Relaxed structures from a DFT study of these cases:
- H2 adsorbed on amorphous MoO3 with 4.1 OH per nm² (a model of molybdenum's native oxide), carrying the product of O-H* + Ru(C6H6)(chd) → O-Ru(C6H6)(chd·H)*
- the reaction Ru(C6H6)(chd·H)* + H2 → Ru(chd·H)(H2)* + C6H6 on amorphous MoO3 with 4.1 OH per nm² (a model of molybdenum's native oxide), carrying the product of O-H* + Ru(C6H6)(chd) → O-Ru(C6H6)(chd·H)*
- the reaction Ru(C6H6)(chd·H)* + H2 → RuH(C6H6)* + chd·H2 on amorphous MoO3 with 4.1 OH per nm² (a model of molybdenum's native oxide), carrying the product of O-H* + Ru(C6H6)(chd) → O-Ru(C6H6)(chd·H)*

They can include metastable forms and reference structures, such as a clean host or a free molecule. Learned potentials proposed many of the starting structures, and made any amorphous part.

A slab (C12H20Mo24O75Ru), relaxed in r2SCAN+rVV10 with the first 43 atoms held:
132
Lattice="13 0 0 -6.5 11.2583 0 0 0 32.5" pbc="T T F"
O -2.151 4.494 6
O -0.95 9.185 7.229
O 8.567 1.091 7.396
Mo -2.117 4.834 7.626
O -1.539 6.527 7.747
O 6.435 5.624 7.984
O 9.152 5.327 8.115
O -0.499 4.087 8.322
O 10.257 3.019 8.43
O 5.813 8.746 8.506
O 2.169 2.164 8.592
O 3.189 4.625 8.637
Mo -1.074 8.255 8.609
O 0.763 7.199 8.722
Mo 8.963 1.84 8.828
O 2.924 8.847 8.979
O 7.749 3.328 9.081
Mo 7.602 5.463 9.164
O -2.623 8.65 9.317
O 4.824 2.537 9.488
Mo 2.947 3.269 9.6
O 0.022 9.267 9.84
O 9.829 0.616 9.915
O -0.38 1.605 9.937
O 7.693 7.056 9.885
Mo 1.635 8.255 9.87
Mo -0.291 3.282 9.985
O -5.095 9.765 10.029
O 7.378 1.193 10.089
Mo 6.277 8.704 10.109
O -2.503 11.09 10.23
Mo 6.331 2.698 10.397
O 1.331 3.843 10.587
O 6.424 4.612 10.554
O -1.199 6.78 10.633
O 5.244 7.024 10.683
O 5.21 9.742 10.908
Mo -3.538 9.984 10.949
O 9.081 5.018 10.977
O -1.529 3.874 11.064
O 2.178 7.141 11.236
O 3.85 4.557 11.278
O 2.118 9.838 11.312
O 3.017 2.051 11.446
Mo 9.026 0.25 11.626
O 9.074 2.453 11.71
Mo 4.907 5.762 11.883
O -2.699 8.597 11.979
O 5.967 2.45 12.056
Mo 9.675 4.042 12.282
Mo -1.502 7.234 12.257
O 7.19 8.276 12.322
O -4.088 10.901 12.349
O 10.318 0.195 12.678
O 7.53 0.517 12.838
O 0.164 7.74 12.765
O -2.129 5.746 12.938
Mo 2.729 1.696 13.128
O 0.83 2.021 13.065
O 6.137 5.129 13.079
O 3.917 6.659 13.077
Mo 1.948 7.051 13.216
O 11.098 3.078 13.509
O 4.564 0.733 13.591
O 8.625 4.406 13.629
O 1.47 5.563 13.841
O 3.319 3.081 13.874
Mo 6.278 1.184 13.97
Mo 7.098 8.409 14.057
Mo -0.546 2.256 14.303
O -1.856 8 14.433
O 2.201 8.161 14.489
O 5.707 9.336 14.519
O 6.555 2.871 14.62
O 7.124 6.741 14.831
O -4.475 9.143 14.781
O 2.18 0.746 14.893
Mo 6.706 4.769 14.896
H -2.202 10.702 14.916
O 11.958 0.743 15.022
H 2.898 9.53 15.071
O 6.568 0.25 15.332
O 0.047 3.262 15.548
O 3.273 10.347 15.483
O 5.274 4.945 15.723
H -0.84 4.736 15.818
O -2.417 10.353 15.806
H 8.475 6.881 15.856
O -1.556 5.373 16.041
Mo -2.457 8.353 16.006
O 7.949 4.665 16.224
O -3.654 6.845 16.32
O 10.156 3.012 16.44
Mo 4.894 10.382 16.361
Mo -4.332 11.047 16.402
Mo 9.86 4.654 16.729
O -6.047 10.711 16.687
H 8.901 0.924 17.03
O -1.197 8.08 17.064
O 5.035 8.856 17.075
O -3.814 9.29 17.383
H 1.075 10.191 17.416
O 2.593 0.886 17.603
H 7.354 1.492 17.582
O 10.965 0.168 17.686
H -4.557 8.752 17.676
C 8.243 0.933 17.898
H 0.408 2.034 17.954
C 1.321 10.776 18.302
O 9.884 4.843 18.414
H 3.139 9.584 18.547
H -0.964 3.913 18.818
C -0.023 1.973 18.944
H 0.403 10.858 18.895
C 8.848 1.685 19.062
H 8.713 2.762 19.08
C 2.356 10.037 19.156
H -5.731 11.241 19.314
C -0.817 3.021 19.409
Ru 10.948 1.098 19.506
C 0.178 0.79 19.723
H 1.865 9.196 19.659
C 2.93 10.936 20.229
C 8.987 1.027 20.309
C -1.524 2.845 20.631
C 12.581 0.665 20.984
H 10.771 3.601 20.954
H 8.942 1.566 21.25
H 3.219 10.454 21.159
C 11.703 1.688 21.432
H 6.225 11.03 21.577
H 11.168 1.567 22.366

A slab (C12H22Mo24O75Ru), relaxed in r2SCAN+rVV10 with the first 43 atoms held:
134
Lattice="13 0 0 -6.5 11.2583 0 0 0 32.5" pbc="T T F"
O -2.151 4.494 6
O -0.95 9.185 7.229
O 8.567 1.091 7.396
Mo -2.117 4.834 7.626
O -1.539 6.527 7.747
O 6.435 5.624 7.984
O 9.152 5.327 8.115
O -0.499 4.087 8.322
O 10.257 3.019 8.43
O 5.813 8.746 8.506
O 2.169 2.164 8.592
O 3.189 4.625 8.637
Mo -1.074 8.255 8.609
O 0.763 7.199 8.722
Mo 8.963 1.84 8.828
O 2.924 8.847 8.979
O 7.749 3.328 9.081
Mo 7.602 5.463 9.164
O -2.623 8.65 9.317
O 4.824 2.537 9.488
Mo 2.947 3.269 9.6
O 0.022 9.267 9.84
O 9.829 0.616 9.915
O -0.38 1.605 9.937
O 7.693 7.056 9.885
Mo 1.635 8.255 9.87
Mo -0.291 3.282 9.985
O -5.095 9.765 10.029
O 7.378 1.193 10.089
Mo 6.277 8.704 10.109
O -2.503 11.09 10.23
Mo 6.331 2.698 10.397
O 1.331 3.843 10.587
O 6.424 4.612 10.554
O -1.199 6.78 10.633
O 5.244 7.024 10.683
O 5.21 9.742 10.908
Mo -3.538 9.984 10.949
O 9.081 5.018 10.977
O -1.529 3.874 11.064
O 2.178 7.141 11.236
O 3.85 4.557 11.278
O 2.118 9.838 11.312
O 3.033 2.053 11.447
Mo 9.022 0.251 11.622
O 9.078 2.454 11.699
Mo 4.912 5.757 11.886
O -2.702 8.595 11.976
O 5.966 2.443 12.054
Mo 9.671 4.042 12.277
Mo -1.507 7.232 12.258
O 7.184 8.268 12.325
O -4.088 10.902 12.347
O 10.326 0.203 12.66
O 7.537 0.52 12.842
O 0.16 7.721 12.776
O -2.143 5.749 12.941
O 0.834 2.041 13.003
Mo 2.745 1.7 13.128
O 6.11 5.119 13.108
O 3.908 6.656 13.076
Mo 1.941 7.006 13.211
O 11.077 3.08 13.522
O 4.544 0.746 13.61
O 8.601 4.394 13.608
O 1.457 5.495 13.772
O 3.308 3.097 13.872
Mo 6.278 1.176 13.977
Mo 7.093 8.391 14.059
Mo -0.532 2.249 14.238
O -1.875 8.05 14.442
O 2.17 8.066 14.535
O 5.679 9.284 14.534
O 6.575 2.84 14.629
O 7.18 6.722 14.84
O -4.502 9.168 14.766
O 11.945 0.73 14.926
O 2.115 0.779 14.891
Mo 6.765 4.758 14.91
H -2.256 10.782 14.943
H 2.855 9.448 14.988
O 6.552 0.214 15.325
O 3.245 10.304 15.311
O 0.025 3.23 15.522
O 5.363 4.919 15.79
H 8.511 6.886 15.812
O -2.482 10.42 15.826
H -0.933 4.596 15.871
Mo -2.485 8.415 16.01
O -1.623 5.266 16.086
O 8.056 4.588 16.235
O -3.646 6.898 16.328
Mo 4.814 10.41 16.265
Mo -4.418 11.09 16.415
O -6.14 10.727 16.659
Mo 9.826 4.74 16.979
O -1.23 8.131 17.075
O 4.904 8.941 17.093
H 1.979 11.129 17.108
O 10.201 3.05 17.254
O -3.866 9.345 17.38
O 10.781 0.294 17.479
H -0.263 1.99 17.529
O 2.457 0.944 17.612
H -4.584 8.798 17.717
H 0.444 11.015 17.892
H 0.068 4.361 18.131
C 1.518 11.095 18.095
H 2.034 9 18.242
H 7.578 1.948 18.616
C -0.281 2.279 18.57
O 9.784 5.329 18.559
C 8.24 1.119 18.854
Ru 10.348 1.731 18.86
C -0.016 3.617 18.915
C 1.958 9.867 18.901
H 4.134 9.825 19.086
H 12.617 0.251 19.312
C -0.366 1.301 19.58
H 9.882 3.154 19.585
H 1.161 9.648 19.619
C 3.258 10.04 19.698
H 10.486 2.769 20.139
C 8.794 1.076 20.16
C 0.174 3.971 20.235
C 9.844 0.146 20.342
H 0.383 5.002 20.491
H 3.278 9.295 20.501
C -0.14 1.679 20.923
H 8.552 1.821 20.909
C 0.12 2.994 21.241
H 10.404 0.211 21.27
H -0.154 0.922 21.698
H 0.295 3.275 22.273

A slab (C12H22Mo24O75Ru), relaxed in r2SCAN+rVV10 with the first 43 atoms held:
134
Lattice="13 0 0 -6.5 11.2583 0 0 0 32.5" pbc="T T F"
O -2.151 4.494 6
O -0.95 9.185 7.229
O 8.567 1.091 7.396
Mo -2.117 4.834 7.626
O -1.539 6.527 7.747
O 6.435 5.624 7.984
O 9.152 5.327 8.115
O -0.499 4.087 8.322
O 10.257 3.019 8.43
O 5.813 8.746 8.506
O 2.169 2.164 8.592
O 3.189 4.625 8.637
Mo -1.074 8.255 8.609
O 0.763 7.199 8.722
Mo 8.963 1.84 8.828
O 2.924 8.847 8.979
O 7.749 3.328 9.081
Mo 7.602 5.463 9.164
O -2.623 8.65 9.317
O 4.824 2.537 9.488
Mo 2.947 3.269 9.6
O 0.022 9.267 9.84
O 9.829 0.616 9.915
O -0.38 1.605 9.937
O 7.693 7.056 9.885
Mo 1.635 8.255 9.87
Mo -0.291 3.282 9.985
O -5.095 9.765 10.029
O 7.378 1.193 10.089
Mo 6.277 8.704 10.109
O -2.503 11.09 10.23
Mo 6.331 2.698 10.397
O 1.331 3.843 10.587
O 6.424 4.612 10.554
O -1.199 6.78 10.633
O 5.244 7.024 10.683
O 5.21 9.742 10.908
Mo -3.538 9.984 10.949
O 9.081 5.018 10.977
O -1.529 3.874 11.064
O 2.178 7.141 11.236
O 3.85 4.557 11.278
O 2.118 9.838 11.312
O 3.036 2.054 11.448
Mo 9.023 0.25 11.622
O 9.083 2.454 11.698
Mo 4.91 5.758 11.888
O -2.701 8.596 11.978
O 5.966 2.44 12.053
Mo 9.674 4.041 12.275
Mo -1.504 7.234 12.258
O 7.191 8.273 12.332
O -4.087 10.901 12.348
O 10.327 0.203 12.661
O 7.543 0.523 12.842
O 0.162 7.728 12.772
O -2.137 5.75 12.944
O 0.838 2.031 13.008
Mo 2.756 1.703 13.13
O 6.111 5.127 13.103
O 3.906 6.658 13.079
Mo 1.945 7.015 13.212
O 11.083 3.074 13.523
O 4.541 0.755 13.617
O 8.604 4.394 13.607
O 1.452 5.509 13.78
O 3.302 3.108 13.87
Mo 6.284 1.176 13.981
Mo 7.105 8.393 14.066
Mo -0.527 2.244 14.239
O -1.867 8.05 14.445
O 2.17 8.084 14.531
O 5.689 9.286 14.547
O 6.59 2.828 14.631
O 7.196 6.728 14.847
O -4.489 9.171 14.772
O 11.954 0.724 14.932
O 2.123 0.782 14.901
Mo 6.775 4.765 14.905
H -2.244 10.784 14.947
H 2.855 9.447 14.995
O 6.554 0.2 15.323
O 3.256 10.297 15.329
O 0.03 3.229 15.522
O 5.383 4.91 15.799
H 8.525 6.885 15.824
O -2.471 10.421 15.83
H -0.93 4.593 15.856
Mo -2.472 8.415 16.014
O -1.619 5.263 16.08
O 8.088 4.576 16.241
O -3.631 6.898 16.339
Mo 4.832 10.401 16.265
Mo -4.402 11.088 16.418
O -6.125 10.72 16.667
Mo 9.833 4.727 16.97
O -1.212 8.135 17.075
O 4.919 8.934 17.1
H 2.003 11.17 17.103
O 10.232 3.033 17.239
O -3.851 9.344 17.387
O 10.811 0.29 17.485
H -0.207 1.963 17.514
O 2.473 0.939 17.62
H -4.572 8.792 17.709
H 0.47 11.069 17.888
H 0.136 4.332 18.105
C 1.545 11.131 18.091
H 2.044 9.031 18.216
H 7.643 1.991 18.618
C -0.209 2.256 18.555
O 9.78 5.305 18.556
C 8.284 1.146 18.858
Ru 10.396 1.74 18.852
C 0.053 3.594 18.893
C 1.971 9.892 18.884
H 4.147 9.821 19.079
H 12.665 0.234 19.303
C -0.302 1.284 19.568
H 9.932 3.174 19.571
H 1.17 9.669 19.597
C 3.27 10.045 19.687
H 10.535 2.799 20.121
C 8.84 1.092 20.163
C 0.24 3.953 20.214
C 9.872 0.144 20.338
H 0.451 4.985 20.466
H 3.279 9.298 20.489
C -0.088 1.667 20.909
H 8.613 1.839 20.914
C 0.177 2.985 21.224
H 10.447 0.204 21.257
H -0.111 0.914 21.688
H 0.345 3.27 22.255

A slab (C12H22Mo24O75Ru), relaxed in r2SCAN+rVV10 with the first 43 atoms held:
134
Lattice="13 0 0 -6.5 11.2583 0 0 0 32.5" pbc="T T F"
O -2.151 4.494 6
O -0.95 9.185 7.229
O 8.567 1.091 7.396
Mo -2.117 4.834 7.626
O -1.539 6.527 7.747
O 6.435 5.624 7.984
O 9.152 5.327 8.115
O -0.499 4.087 8.322
O 10.257 3.019 8.43
O 5.813 8.746 8.506
O 2.169 2.164 8.592
O 3.189 4.625 8.637
Mo -1.074 8.255 8.609
O 0.763 7.199 8.722
Mo 8.963 1.84 8.828
O 2.924 8.847 8.979
O 7.749 3.328 9.081
Mo 7.602 5.463 9.164
O -2.623 8.65 9.317
O 4.824 2.537 9.488
Mo 2.947 3.269 9.6
O 0.022 9.267 9.84
O 9.829 0.616 9.915
O -0.38 1.605 9.937
O 7.693 7.056 9.885
Mo 1.635 8.255 9.87
Mo -0.291 3.282 9.985
O -5.095 9.765 10.029
O 7.378 1.193 10.089
Mo 6.277 8.704 10.109
O -2.503 11.09 10.23
Mo 6.331 2.698 10.397
O 1.331 3.843 10.587
O 6.424 4.612 10.554
O -1.199 6.78 10.633
O 5.244 7.024 10.683
O 5.21 9.742 10.908
Mo -3.538 9.984 10.949
O 9.081 5.018 10.977
O -1.529 3.874 11.064
O 2.178 7.141 11.236
O 3.85 4.557 11.278
O 2.118 9.838 11.312
O 3.017 2.051 11.45
Mo 9.024 0.251 11.625
O 9.073 2.454 11.712
Mo 4.906 5.763 11.883
O -2.702 8.595 11.976
O 5.966 2.449 12.056
Mo 9.673 4.043 12.283
Mo -1.503 7.234 12.257
O 7.187 8.269 12.319
O -4.088 10.9 12.35
O 10.317 0.198 12.676
O 7.528 0.516 12.838
O 0.165 7.739 12.761
O -2.132 5.747 12.939
Mo 2.726 1.693 13.131
O 0.827 2.019 13.063
O 6.132 5.127 13.082
O 3.917 6.662 13.077
Mo 1.949 7.054 13.216
O 11.098 3.083 13.51
O 4.561 0.734 13.596
O 8.623 4.408 13.629
O 1.471 5.568 13.845
O 3.313 3.078 13.88
Mo 6.276 1.185 13.97
Mo 7.091 8.409 14.053
Mo -0.547 2.258 14.301
O -1.848 8.013 14.423
O 2.199 8.169 14.485
O 5.698 9.338 14.509
O 6.551 2.871 14.622
O 7.113 6.743 14.834
O -4.48 9.144 14.771
O 2.168 0.742 14.901
Mo 6.701 4.771 14.9
H -2.211 10.712 14.918
O 11.956 0.745 15.018
H 2.879 9.55 15.048
O 6.567 0.249 15.331
O 0.05 3.261 15.547
O 3.257 10.371 15.451
O 5.272 4.944 15.732
H -0.83 4.728 15.831
O -2.424 10.357 15.806
H 8.479 6.884 15.851
Mo -2.451 8.358 15.998
O -1.542 5.371 16.055
O 7.95 4.668 16.222
O -3.638 6.836 16.287
Mo 4.872 10.383 16.343
O 10.158 3.017 16.445
Mo -4.35 11.027 16.401
Mo 9.863 4.66 16.726
O -6.065 10.679 16.679
H 8.889 0.934 17.022
O -1.19 8.084 17.055
O 4.975 8.849 17.05
O -3.819 9.271 17.369
H 1.066 10.201 17.413
O 2.563 0.855 17.617
H 7.344 1.502 17.575
O 10.95 0.168 17.671
H -4.555 8.72 17.665
C 8.233 0.944 17.891
H 0.389 2.043 17.913
H 6.767 7.518 18.074
H 7.356 7.118 18.306
C 1.311 10.788 18.298
O 9.869 4.859 18.41
H 3.127 9.592 18.544
H -0.971 3.927 18.784
C -0.034 1.985 18.907
H 0.394 10.871 18.89
C 8.84 1.698 19.052
H 8.704 2.775 19.069
C 2.346 10.05 19.153
H -5.742 11.254 19.279
C -0.824 3.036 19.375
Ru 10.942 1.111 19.486
C 0.171 0.806 19.688
H 1.854 9.213 19.661
C 2.926 10.952 20.221
C 8.985 1.043 20.3
C -1.523 2.863 20.602
H 10.775 3.621 20.927
C 12.586 0.685 20.954
H 8.945 1.584 21.24
H 3.22 10.471 21.151
C 11.709 1.708 21.405
H 6.242 11.053 21.548
H 11.18 1.59 22.343

A slab (C12H20Mo24O75Ru), relaxed in r2SCAN+rVV10 with the first 43 atoms held:
132
Lattice="13 0 0 -6.5 11.2583 0 0 0 32.5" pbc="T T F"
O -2.151 4.494 6
O -0.95 9.185 7.229
O 8.567 1.091 7.396
Mo -2.117 4.834 7.626
O -1.539 6.527 7.747
O 6.435 5.624 7.984
O 9.152 5.327 8.115
O -0.499 4.087 8.322
O 10.257 3.019 8.43
O 5.813 8.746 8.506
O 2.169 2.164 8.592
O 3.189 4.625 8.637
Mo -1.074 8.255 8.609
O 0.763 7.199 8.722
Mo 8.963 1.84 8.828
O 2.924 8.847 8.979
O 7.749 3.328 9.081
Mo 7.602 5.463 9.164
O -2.623 8.65 9.317
O 4.824 2.537 9.488
Mo 2.947 3.269 9.6
O 0.022 9.267 9.84
O 9.829 0.616 9.915
O -0.38 1.605 9.937
O 7.693 7.056 9.885
Mo 1.635 8.255 9.87
Mo -0.291 3.282 9.985
O -5.095 9.765 10.029
O 7.378 1.193 10.089
Mo 6.277 8.704 10.109
O -2.503 11.09 10.23
Mo 6.331 2.698 10.397
O 1.331 3.843 10.587
O 6.424 4.612 10.554
O -1.199 6.78 10.633
O 5.244 7.024 10.683
O 5.21 9.742 10.908
Mo -3.538 9.984 10.949
O 9.081 5.018 10.977
O -1.529 3.874 11.064
O 2.178 7.141 11.236
O 3.85 4.557 11.278
O 2.118 9.838 11.312
O 3.053 2.05 11.447
Mo 9.034 0.247 11.626
O 9.067 2.454 11.684
Mo 4.898 5.77 11.894
O -2.717 8.583 11.989
O 5.966 2.435 12.052
Mo 9.677 4.03 12.267
Mo -1.509 7.229 12.255
O -4.084 10.886 12.353
O 7.084 8.313 12.478
O 10.327 0.197 12.683
O 7.552 0.516 12.823
O 0.141 7.769 12.775
O -2.117 5.731 12.934
O 0.842 1.944 12.978
Mo 2.773 1.688 13.124
O 6.102 5.145 13.096
O 3.905 6.691 13.083
Mo 1.975 7.17 13.225
O 11.099 3.023 13.424
O 4.533 0.761 13.61
O 8.63 4.391 13.624
O 3.241 3.115 13.877
Mo 6.293 1.15 13.975
O 1.496 5.759 14.009
Mo -0.506 2.25 14.2
Mo 7.066 8.391 14.215
O 2.256 8.404 14.373
O -1.926 7.962 14.495
O 6.63 2.766 14.638
O 5.683 9.274 14.829
O 2.179 0.75 14.932
Mo 6.762 4.757 14.887
O -4.49 9.146 14.883
O 12.093 0.747 15.003
O 7.192 6.714 14.951
H -2.18 10.678 14.961
H 2.956 9.684 15.104
O 6.551 0.122 15.285
O 0.15 3.363 15.319
H -0.86 4.745 15.582
O 3.341 10.48 15.556
O -2.41 10.339 15.85
O 5.415 4.812 15.853
O -1.595 5.346 15.859
H 8.524 6.803 16.075
Mo -2.458 8.339 16.08
O 10.495 2.895 16.195
O 8.173 4.5 16.249
O -3.596 6.78 16.522
Mo 4.933 10.574 16.473
Mo -4.304 11.081 16.45
Mo 9.929 4.562 16.681
O -6.027 10.782 16.798
H 8.543 0.281 17.065
O -1.152 8.063 17.088
H 0.836 4.637 17.208
O -3.784 9.313 17.449
H 0.352 2.242 17.548
O 4.926 9.204 17.461
O 10.98 0.623 17.582
O 2.666 0.934 17.621
H 6.965 0.53 17.719
H 7.749 2.768 17.842
H -4.527 8.81 17.8
C 8.027 0.577 17.981
Ru 10.437 2.478 18.144
C 0.39 4.31 18.138
C 8.342 2.004 18.337
C 0.096 2.958 18.317
O 10.094 4.541 18.456
H 1.83 9.846 18.762
H 0.332 6.271 18.99
C 0.121 5.221 19.148
C 1.807 10.871 19.135
H 3.969 10.763 19.421
C -0.448 2.515 19.534
C 8.867 2.326 19.629
H -0.518 1.451 19.729
H 0.969 10.937 19.836
C 3.087 11.177 19.916
H 8.748 3.314 20.058
C 9.741 1.389 20.172
C -0.417 4.789 20.36
C -0.686 3.447 20.56
H 3.046 10.688 20.896
H 10.326 1.681 21.036
H -0.621 5.504 21.147
H -1.07 3.112 21.516

A slab (C6H12Mo24O75Ru), relaxed in r2SCAN+rVV10 with the first 43 atoms held:
118
Lattice="13 0 0 -6.5 11.2583 0 0 0 32.5" pbc="T T F"
O -2.151 4.494 6
O -0.95 9.185 7.229
O 8.567 1.091 7.396
Mo -2.117 4.834 7.626
O -1.539 6.527 7.747
O 6.435 5.624 7.984
O 9.152 5.327 8.115
O -0.499 4.087 8.322
O 10.257 3.019 8.43
O 5.813 8.746 8.506
O 2.169 2.164 8.592
O 3.189 4.625 8.637
Mo -1.074 8.255 8.609
O 0.763 7.199 8.722
Mo 8.963 1.84 8.828
O 2.924 8.847 8.979
O 7.749 3.328 9.081
Mo 7.602 5.463 9.164
O -2.623 8.65 9.317
O 4.824 2.537 9.488
Mo 2.947 3.269 9.6
O 0.022 9.267 9.84
O 9.829 0.616 9.915
O -0.38 1.605 9.937
O 7.693 7.056 9.885
Mo 1.635 8.255 9.87
Mo -0.291 3.282 9.985
O -5.095 9.765 10.029
O 7.378 1.193 10.089
Mo 6.277 8.704 10.109
O -2.503 11.09 10.23
Mo 6.331 2.698 10.397
O 1.331 3.843 10.587
O 6.424 4.612 10.554
O -1.199 6.78 10.633
O 5.244 7.024 10.683
O 5.21 9.742 10.908
Mo -3.538 9.984 10.949
O 9.081 5.018 10.977
O -1.529 3.874 11.064
O 2.178 7.141 11.236
O 3.85 4.557 11.278
O 2.118 9.838 11.312
O 3.033 2.06 11.451
Mo 9.032 0.247 11.622
O 9.102 2.45 11.704
Mo 4.908 5.761 11.886
O -2.711 8.587 11.979
O 5.976 2.44 12.055
Mo 9.681 4.043 12.277
Mo -1.504 7.228 12.258
O 7.127 8.294 12.345
O -4.088 10.92 12.338
O 10.33 0.179 12.662
O 0.162 7.731 12.756
O 7.558 0.522 12.851
O -2.126 5.734 12.94
Mo 2.807 1.728 13.146
O 6.126 5.134 13.088
O 3.912 6.664 13.081
O 0.934 2.217 13.158
Mo 1.956 7.056 13.219
O 11.103 3.062 13.55
O 4.583 0.691 13.591
O 8.61 4.382 13.611
O 3.484 3.09 13.861
O 1.471 5.574 13.861
Mo 6.3 1.16 13.989
Mo 7.087 8.386 14.079
Mo -0.524 2.242 14.311
O -1.843 7.994 14.416
O 2.184 8.187 14.477
O 6.555 2.836 14.637
O 12.059 0.611 14.711
O -4.497 9.177 14.735
O 5.644 9.196 14.664
O 7.234 6.716 14.813
O 2.215 0.783 14.894
Mo 6.743 4.741 14.895
H -2.194 10.714 14.87
H 2.838 9.578 15.098
O 6.588 0.212 15.342
O 3.266 10.402 15.442
O 5.335 4.973 15.745
H 8.52 6.881 15.718
O -0.208 3.022 15.821
O -2.406 10.356 15.762
Mo -2.421 8.368 15.993
H -1.059 4.545 16.123
O 8.003 4.597 16.255
O -1.671 5.292 16.301
O -3.652 6.896 16.274
Mo 4.91 10.413 16.272
Mo -4.311 11.041 16.379
O -6.022 10.672 16.618
O -1.163 8.063 17.043
Mo 9.677 4.889 17.109
O 11.202 0.572 17.311
O 4.866 9.083 17.301
O -3.769 9.298 17.358
O 10.187 3.232 17.479
O 2.614 0.851 17.607
H -4.484 8.753 17.703
H 1.38 2.611 18.073
Ru 11.595 2.204 18.281
H -0.091 4.676 18.381
O 9.507 5.572 18.645
C 0.655 2.67 18.871
C -0.179 3.811 19.028
H 0.966 0.658 19.521
H 10.766 1.679 19.457
C 0.439 1.58 19.732
C -1.181 3.711 20.026
H -1.938 4.484 20.072
C -0.172 1.781 21.022
C -0.965 2.868 21.181
H -0.007 1.06 21.812
H -1.475 3.088 22.109

A slab (C6H12Mo24O75Ru), relaxed in r2SCAN+rVV10 with the first 43 atoms held:
118
Lattice="13 0 0 -6.5 11.2583 0 0 0 32.5" pbc="T T F"
O -2.151 4.494 6
O -0.95 9.185 7.229
O 8.567 1.091 7.396
Mo -2.117 4.834 7.626
O -1.539 6.527 7.747
O 6.435 5.624 7.984
O 9.152 5.327 8.115
O -0.499 4.087 8.322
O 10.257 3.019 8.43
O 5.813 8.746 8.506
O 2.169 2.164 8.592
O 3.189 4.625 8.637
Mo -1.074 8.255 8.609
O 0.763 7.199 8.722
Mo 8.963 1.84 8.828
O 2.924 8.847 8.979
O 7.749 3.328 9.081
Mo 7.602 5.463 9.164
O -2.623 8.65 9.317
O 4.824 2.537 9.488
Mo 2.947 3.269 9.6
O 0.022 9.267 9.84
O 9.829 0.616 9.915
O -0.38 1.605 9.937
O 7.693 7.056 9.885
Mo 1.635 8.255 9.87
Mo -0.291 3.282 9.985
O -5.095 9.765 10.029
O 7.378 1.193 10.089
Mo 6.277 8.704 10.109
O -2.503 11.09 10.23
Mo 6.331 2.698 10.397
O 1.331 3.843 10.587
O 6.424 4.612 10.554
O -1.199 6.78 10.633
O 5.244 7.024 10.683
O 5.21 9.742 10.908
Mo -3.538 9.984 10.949
O 9.081 5.018 10.977
O -1.529 3.874 11.064
O 2.178 7.141 11.236
O 3.85 4.557 11.278
O 2.118 9.838 11.312
O 3.035 2.06 11.457
Mo 9.034 0.247 11.623
O 9.112 2.452 11.706
Mo 4.902 5.765 11.889
O -2.71 8.586 11.983
O 5.977 2.435 12.053
Mo 9.685 4.047 12.277
Mo -1.5 7.23 12.257
O -4.086 10.917 12.34
O 7.142 8.303 12.35
O 10.333 0.177 12.664
O 0.164 7.746 12.748
O 7.571 0.531 12.852
O -2.118 5.732 12.94
O 6.122 5.147 13.074
O 3.905 6.674 13.089
Mo 2.831 1.73 13.153
O 0.941 2.197 13.182
Mo 1.961 7.078 13.221
O 4.579 0.705 13.604
O 11.116 3.052 13.556
O 8.615 4.385 13.614
O 3.477 3.11 13.861
O 1.464 5.608 13.879
Mo 6.312 1.162 13.999
Mo 7.109 8.388 14.082
Mo -0.52 2.225 14.319
O -1.83 7.983 14.422
O 2.183 8.229 14.467
O 6.572 2.815 14.646
O 12.055 0.596 14.724
O -4.472 9.179 14.735
O 5.665 9.199 14.681
O 7.258 6.726 14.82
O 2.238 0.785 14.915
Mo 6.745 4.758 14.89
H -2.167 10.706 14.882
H 2.83 9.56 15.123
O 6.595 0.186 15.337
O 3.3 10.363 15.477
H 8.536 6.875 15.726
O -0.216 2.999 15.843
O 5.348 4.968 15.759
O -2.384 10.344 15.771
Mo -2.399 8.353 16.002
H -1.067 4.526 16.06
O -1.678 5.272 16.244
O 8.04 4.583 16.282
O -3.636 6.886 16.284
Mo 4.943 10.388 16.277
Mo -4.282 11.029 16.383
O -5.996 10.654 16.618
O -1.139 8.039 17.047
Mo 9.686 4.865 17.083
O 11.255 0.553 17.338
O 4.924 9.063 17.312
O 10.202 3.185 17.431
O -3.747 9.281 17.365
O 2.639 0.826 17.626
H -4.465 8.733 17.698
H 1.444 2.619 18
Ru 11.656 2.221 18.216
H -0.019 4.693 18.241
O 9.558 5.543 18.627
C 0.726 2.709 18.802
C -0.1 3.859 18.927
H 10.85 1.729 19.421
H 1.025 0.72 19.521
C 0.511 1.655 19.706
C -1.08 3.813 19.945
H -1.836 4.589 19.966
C -0.089 1.904 20.991
C -0.874 3 21.119
H 0.069 1.203 21.8
H -1.388 3.248 22.038
